DFT results

At the r2SCAN on HSE06 geometries level, the point defect Si_{Al} in theta-Al2O3 (space group No. 12) (charge 0, spin 1/2, on the Al site with 4 O at a mean 1.77 Å, about C1 symmetry, nucleus: O with 1 Si at 1.69 Å and 2 Al at 1.88 to 1.92 Å, 1.69 Å from the atom with the most spin) (remark: this charge is never the stable one) shows an eQV_zz/h at the ¹⁷O nucleus of 3.68 MHz and a N↑ − N↓ in the atom's Voronoi cell of 0.075 electrons.
According to optB88-vdW//rev-vdW-DF2, an adlayer of Cp on Al/Cu-terminated η2-CuAl(001) (axes b < c < a) (supercell area of 1.48 nm²) (remark: not checked against measurements) has an adlayer formation energy per adsorbate at 4.7/nm², with gaseous CH4 and H2 as reference states of 5.47 eV.
According to DFT (PBEsol), the band of the Ga-O stretch of OH bonded to Ga (mixed with the bend of OH bonded to two Zn; the lower in wavenumber of 2 such; 2 modes per cell) at the reacting site before the step O-H* + HfCl4 → O-HfCl3* + HCl on amorphous InGaZnO4 surface carrying 6.9 × 10¹⁴ OH/cm² (1.2 nm² surface cell) (remark: such values missed their lab check in r2SCAN+rVV10; one small patch, and a learned potential made the glass) has an intensity-weighted mean harmonic frequency of 615 cm⁻¹.
At the r2SCAN meta-GGA level, a C dangling bond with three Si neighbors and an added F atom near the polar 4H-SiC/SiO2 interface in model 2 (at a depth of 1.0 Å in 4H-SiC, measured from interface 2 between its C face (000-1) and SiO2) (remark: one site in one model; shallow levels aren't counted; a lower structure may be missing) shows a stable charge state across the 4H-SiC band gap of 0.00 e.
At the r2SCAN-D4/SMD//B3LYP-D4 level, the aqueous cleavage of the Ge-N bond of Ge(OH)3-NHGeH3 (a cluster model of germanium oxynitride) by water (associative pathway in pure water, 3 extra explicit H2O) (remark: this method missed its lab check) shows a reactant-complex free energy at 25 °C, referenced to the free reactants of 4.0 kJ mol⁻¹, a Gibbs activation energy ΔG‡ of TS1 measured from the separate reactants (2 H transfers with formation of the Ge-O bond, 25 °C) of 34.1 kJ mol⁻¹, a relative Gibbs energy of the intermediate adduct (25 °C, separated reactants taken as zero) of -10.3 kJ mol⁻¹, a Gibbs free energy of TS2 (Ge–N bond cleavage) relative to the separated reactants at 25 °C of 6.9 kJ mol⁻¹ and a Gibbs free energy of the product complex relative to the separated reactants at 25 °C of -6.7 kJ mol⁻¹.
At the r2SCAN+rVV10 level, a gain peak (mostly the O-H stretch of OH bonded to Hf and Si; the higher in wavenumber of 2 such) in the infrared difference spectrum (after less before, reacting groups only, field normal to the surface, 20 cm-1 line width) of the step O-H* + HfCl4 → O-HfCl3* + HCl on Si(111), with one OH on each top Si atom (1.2 nm² cell) (remark: not checked against measurements; an idealized termination; the product may have lower forms) shows an increase in infrared intensity per cell (equivalent single line of the same height) of 17 km/mol.
At the RPBE//r2SCAN+rVV10 level, the ligand transfer O* + BBr3 → O-BBr2* + Br*, which hands Br to a top Hf atom (originally bonded to 6 O) on clean monoclinic HfO2(-111) surface (1.31 nm² supercell) (remark: not checked against measurements; a higher saddle may lie on the way; the saddle covers only part of the step) shows an Eb,rev of 0.21 eV.
According to r2SCAN+rVV10, an O atom (in C2H6AlO; bonded to C and Al; accepting an H bond from O) of the adsorbed product of the step O-AlMe2* + N2O → O-AlMe(OMe)* + N2 (earlier: AlMe3 monomer binds at O-H and loses Me as CH4) on α-cristobalite SiO2(101) with 4.9 single silanols per nm² (coverage 0.61 per nm²) (remark: the product may have lower forms) has a d_O-C of 1.42 angstrom, a d_O-Al of 1.74 angstrom, a H···A contact length of the accepted hydrogen bond (D = O) of 1.57 angstrom and a height above the topmost non-hydrogen atom of the adsorbate-free surface of 1.2 angstrom.